DFT results

Compound; Space group; Case; Theory; Remark; Result
HfZr3O8; P1, No. 1; -; G0W0 with the Bethe-Salpeter equation (from r²SCAN); estimated for the indirect exciton, with the direct one at 5.47 eV; calculated optical gap E_opt from G_0W_0 plus the Bethe-Salpeter equation 5.25 eV
Pd4Ag; R-3m, No. 166; carbon in an interstitial position; DFT-r2SCAN; -; "binding energy of a single interstitial C atom -0.34 eV; volume change on inserting one C atom 8.2 Å³; M_tot(host cell + one C atom) − M_tot(host cell) -3.63 μB"